DFT results

formula & space group & case & functional & remark & result \\
\hline
gas-phase dissociative electron attachment e⁻ + W(CO)4(CNMe) → W(CO)4 + CNMe⁻ (as loosely held pieces) & - & CNMe: methyl isocyanide & B2GP-PLYP-D3(BJ)//ωB97X-D3(BJ) & not checked against measurements & thermochemical reaction threshold ΔE(0 K) 2.45 eV \\
the gas-phase dissociative electron attachment e⁻ + CH3I → CH3 + I⁻ & - & - & CCSD(T)//ωB97X-D3(BJ) & not checked against measurements & thermochemical reaction threshold ΔE(0 K) -0.63 eV \\
gas-phase ion-pair formation e⁻ + SH(OiPr) → S(OiPr)⁺ + H⁻ + e⁻ & - & - & PBE0-D3(BJ)//ωB97X-D3(BJ) & not checked against measurements & thermochemical reaction threshold ΔE(0 K) 10.89 eV \\
H-covered Si0.5Ge0.5(001)-2×1, strained to the lattice of Si (−2.0%) & - & reaction SiCl2(g) + H* → SiHCl2* (insertion in a surface bond) at a surface Si atom, 2.36 nm² cell & r2SCAN+rVV10 & one random arrangement of the alloy & change in activation energy on including ZPE, with the adsorbed state as the initial state -0.02 eV; ZPE correction to the transition state energy, referenced to the separated reactants 0.00 eV; zero-point energy correction to the adsorption energy before reaction 0.01 eV; ΔZPE of reaction (separated reactants → product) 0.07 eV \\
the gas-phase dissociative ionization e⁻ + La(CF3)2 → La(CF3) + CF3⁺ + 2 e⁻ & - & - & ωB97M-V//ωB97X-D3(BJ) & not checked against measurements; spin-contaminated; the neutral has a lower form & thermochemical reaction threshold ΔE(0 K) 12.40 eV \\
amorphous Ga₂O₃ & - & O atom (bonded to 3 Ga; 2.96 Å from the defect) at interstitial H (charge -1; as H on metal; nearest metals Ga at 1.6 Å, Ga at 2.2 Å, Ga at 2.5 Å, Ga at 2.6 Å and Ga at 3.2 Å) & LAK on r2SCAN geometries & such values missed their lab check; a learned potential made the glass; usually not the lowest form at this charge; includes a lasting rearrangement of the glass & ¹⁷O NMR quadrupolar coupling parameter C_Q -4.76 MHz \\
α-GaN & - & defect pair of Sn substituting for Ga and a Ga-site vacancy (Sn(Ga)–V(Ga)), net magnetization 2 μB (q = 0), 1 μB (q = -1) & hybrid DFT (HSE06) & the carrier changes its orbital on the way; from an extrapolated curve; such barriers missed their lab check, and real ones can be far lower & classical h⁺ capture barrier (CCD curve crossing, q_initial = -1) 0.48 eV \\
1,3-cyclohexadiene on the Ir(111) surface & - & chd: 1,3-cyclohexadiene & RPBE//rev-vdW-DF2 & the same calculation in rev-vdW-DF2 missed its lab check & adsorption energy E_ads (negative = bound) -0.81 eV; formation energy (reference species: CH₄(g), H₂(g)) 6.45 eV \\
one Cl atom on free-standing graphene with a six-atom hole (one ring) whose 6 rim atoms each carry one H & - & at the saddle point for passage through the sheet & RPBE-D3(0) on r2SCAN+rVV10 geometries & the spin state depends on the k-mesh & total spin moment Ms 0.00 μB \\
bare Ru(0001) versus methylated amorphous SiO2 (a model of SiOCH), with 2.8 Si-CH3 and 1.4 OH per nm² & - & initial uptake of bis(cyclopentadienyl)ruthenium after the inhibitor 3-hexyne (100 Pa; a layer with a one-molecule gap in each cell wherever it stays), precursor at 10 Pa & transition-state theory on rev-vdW-DF2//r2SCAN+rVV10 (no better than guessing on published processes) & this method missed its lab check on sticking probabilities; first steps on ideal surfaces, not a film's selectivity; one patch of a glass that a learned potential made; the slab may have a lower form; this approach missed its lab check on selectivity; uptake on Ru(0001) is rough; uptake on SiOCH may be too low & decadic logarithm of the uptake rate ratio r(Ru(0001))/r(SiOCH) at 150 °C 9.2; decadic logarithm of the uptake rate ratio r(Ru(0001))/r(SiOCH) at 250 °C 6.5; decadic logarithm of the uptake rate ratio r(Ru(0001))/r(SiOCH) at 350 °C 4.9 \\
interstitial F at the coincidence interface of tetragonal MoSi2(110) with Si-terminated 3C-SiC(111) & - & one solute atom per 0.71 nm², matched at 4:9 surface cells, rotated by 0.1°, SiC strained by -2% and -2.3% & DFT-PBEsol & the same calculation in r2SCAN missed its lab check; an idealized interface, with no sites tried inside the SiC & effect of solute on work of separation, per solute atom, Rice-Wang (positive = cohesion-enhancing, negative = embrittling), MoSi₂-side fracture surface carrying the solute -1.72 eV \\
monoclinic HfO₂ & P2₁/c & Sn substituting for Hf (Sn(Hf)), defect charge q = 0, n_def = 1 × 10^20 cm^-3, orientation-averaged & HSE06 (partly with r2SCAN force constants) + T-matrix and Boltzmann transport & the same calculation in r2SCAN missed its lab check; the host's anharmonic force constants fit less well than usual & reduction in lattice thermal conductivity at 300 K 6.5 %; defect-induced thermal resistivity at 300 K 5.3 m K/kW \\
the gas-phase dissociative ionization e⁻ + SiMe(OMe) → SiMe⁺ + OCH3 + 2 e⁻ & - & - & ωB97M-V//ωB97X-D3(BJ) & not checked against measurements & thermochemical reaction threshold ΔE(0 K) 11.53 eV \\
one Se atom on free-standing monolayer h-BN with a divacancy & - & - & rev-vdW-DF2 on r2SCAN+rVV10 geometries & r2SCAN+rVV10 missed the one such barrier measured; bonds of the sheet break open; only between two bound sites, not for getting free; leaving the opening costs more; partly strain, at r2SCAN+rVV10's lattice constant & ΔE‡ for passage through the sheet (from the landing site) 0.45 eV \\
a-InGaZnO₄ obtained at a quenching rate of 3 K ps⁻¹ & - & Ga atom (bonded to 4 O; 3.25 Å from the defect) at interstitial H (charge -1; as H on metal; nearest metals In at 1.8 Å, Ga at 2.7 Å, Zn at 2.9 Å, Ga at 2.9 Å and In at 2.9 Å) & DFT (r2SCAN) & such values missed their lab check; a learned potential made the glass; usually not the lowest form at this charge; includes a lasting rearrangement of the glass & C_Q(⁷¹Ga) 27.6 MHz; EFG tensor asymmetry 0.23 \\
reactant complex of the gas-phase silylation Cu(iPr-amd) + SiH4 → Cu(SiH3) + HiPr-amd & - & singlet; HiPr-amd: N,N'-diisopropylacetamidine, iPr-amd: N,N'-diisopropylacetamidinate & PBE0-D3(BJ)//ωB97X-D3(BJ) & not checked against measurements & ΔH(298 K) relative to separated reactants -101.4 kJ mol⁻¹ \\
a free-standing (011) film of 8 cation layers cut from polar orthorhombic (Pca21) ZrO2 & - & polar axis c, with 3 H2O taken up on each face per 38 Å² cell & r2SCAN on r2SCAN+rVV10 geometries & not checked against measurements & energy of the parent bulk crystal relative to the bulk monoclinic (P21/c) phase 50.0 meV per cation \\
intermediate for Ge-Si bond breaking in aqueous HF etching of SiGe (cluster model GeF₃-SiH₃) & - & 3 further explicit waters, etchant at 1 mol/L, associative path; at this point: adduct & B3LYP-D4/C-PCM & - & Ge–Si distance to the leaving group 2.396 Å \\
GaCl3 adsorbed on bare Ru(0001) & - & coverage 0.99 per nm², intact & vdW-DF2 & the same calculation in r2SCAN+rVV10 missed its lab check; counts from the monomer, though the vapour can be largely dimers; at best metastable, as a reacted form is lower in r2SCAN+rVV10 & adsorption energy (negative if bound) -1.63 eV \\
wurtzite Al0.67Sc0.33N with B on 16.7% of the cation sites & - & (0001) film at +3% biaxial strain, one quasi-random Al24Sc16B8N48 cell, single domain & r2SCAN+rVV10 & not checked against measurements & stiffness matrix element C11 242 GPa; stiffness matrix element C12 119 GPa; stiffness matrix element C13 117 GPa; stiffness matrix element C33 161 GPa; stiffness matrix element C44 111 GPa \\
the product complex of the gas-phase reaction Al(CH3)3 + Si(OCH3)(OSiH3)3 → Al(CH3O)(CH3)2 + Si(CH3)(OSiH3)3 & - & singlet; second reactant: a molecular model of a methoxy group; surface modeled: silica & ωB97M-V//ωB97X-D3(BJ) & not checked against measurements & ΔH(298 K) relative to separated reactants -120.7 kJ mol⁻¹ \\
benzaldehyde adsorbed on dried amorphous SiO2, with strained, exposed Si and 1.4 free OH per nm² & - & coverage 0.69 per nm², intact & r2SCAN+rVV10 & this method missed its lab check; one small patch, and a learned potential made the glass; the surface is metastable, as it has a lower form; at best metastable, as a reacted form is lower in r2SCAN+rVV10 & adsorption energy (negative if bound) -1.49 eV \\
gaseous Mo(O)H⁻ & - & quintet, anion of: hydridooxomolybdenum & ωB97X-D3(BJ) & a ground state's spin is unsure & ZPVE 0.187 eV \\
a-In-Ga-O (In:Ga = 1:2) containing an H_i defect & - & charge: +1, geometry: hydroxyl, O–Ga: 1.87 Å, O–In: 2.18 Å, H to next O: 1.59 Å & DFT (r2SCAN) & a learned potential made the glass; this method's wavenumbers just missed their lab check & ω(O-H), harmonic stretch 3270 cm⁻¹; O-H bond length 0.984 Å; Bader net charge on hydrogen 0.63 e \\
fluorinated α-Al₂O₃(0001) (15.3 bridging F/nm²) with adsorbed H₂O & - & molecularly adsorbed at 0.73 per nm² & RPA@PBEsol//r2SCAN+rVV10 & not checked against measurements & adsorption energy (negative if bound) -0.09 eV \\
bixbyite In₂O₃ & - & defect pair of Ge substituting for In and Si substituting for In (Ge(In)–Si(In)), charge +2, on the In site with 6 O at 2.13 to 2.23 Å, atom: Si with 4 O at 1.66 to 1.70 Å, part of the defect & PBEsol ΔSCF on r2SCAN geometries & such values missed their lab check; the frozen core may make Si's shifts 10 to 20% too large & Si 2p BE shift referenced to the silicon-on-indium defect with charge +1 -0.26 eV \\
amorphous indium gallium zinc oxide with an atomic ratio of In:Ga:Zn = 1:2:1 & - & Ga atom (bonded to 4 O; 3.39 Å from the defect) at interstitial H (charge -1; as H on metal; nearest metals Ga at 1.7 Å, Zn at 1.7 Å, Ga at 2.5 Å, Zn at 2.7 Å and Ga at 3.0 Å) & LAK on r2SCAN geometries & such values missed their lab check; a learned potential made the glass; usually not the lowest form at this charge; includes a lasting rearrangement of the glass & C_Q(⁷¹Ga) -11.9 MHz \\
diamond cubic Si & - & Tl on a lattice site (Tl(Si)), lowest-energy structure taken separately for each charge & DFT (r2SCAN) & - & lowest eigenvalue of the elastic dipole tensor in charge state 0 (positive for lattice expansion) 2.6 eV; intermediate eigenvalue of the elastic dipole tensor in charge state 0 (positive for lattice expansion) 10.1 eV; elastic dipole tensor, max. principal value (q = 0, > 0 for expansion) 10.1 eV \\
aqueous cleavage of the Si-C bond of SiF-CH2 at a corner of the cage Si4(CH2)6, whose other corners bear H (a cluster model of SiC) by acid hydrolysis with H3O⁺ & - & 1 M etchant, 3 more waters treated explicitly, direct channel with no intermediate adduct, distinct from the lowest-lying path found & LC-ωPBE-D3(BJ)/SMD//B3LYP-D4 & this method missed its lab check; rough, as a constrained structure stands in for a saddle; probably too high, as the hydronium must stay beside the bond & ΔG‡(25 °C, largest rise from reactants or any earlier minimum) 202.0 kJ mol⁻¹ \\
4H-SiC & P63mc & Mo on Si's site, 4H polytype, quasi-cubic (k) Si site, neutral, 2 unpaired electrons, 1e20 defects/cm³ & PBEsol (partly with r2SCAN force constants) + T-matrix and Boltzmann transport & the same calculation in r2SCAN missed its lab check; leaves out scattering by the defect's spin or reorientation; from a small supercell, whose images affect the defect strongly & κL (⊥ c, 300 K) 164 W/(m K); lattice thermal conductivity along the c axis at 300 K 142 W/(m K) \\
SiH₂Br₂/TaSi₂(101̄2) (Si-terminated) & - & - & r2SCAN+rVV10//rev-vdW-DF2 & the same calculation in rev-vdW-DF2 missed its lab check; some starts fell apart, so it may be short-lived & adsorption energy E_ads (negative = bound) -1.00 eV; ΔEf (vs. HBr(g), SiH₄(g), H₂(g)) -2.60 eV \\
surface reaction Ti(C₂H₅)I₃* + H* → TiI₃* + C₂H₆* on the Al-terminated Al₃Ti(110) surface & - & - & r2SCAN+rVV10//rev-vdW-DF2 & this method puts whole depositions too far uphill; may include the slab's own magnetism & reaction energy for separately adsorbed reactants and products -0.44 eV \\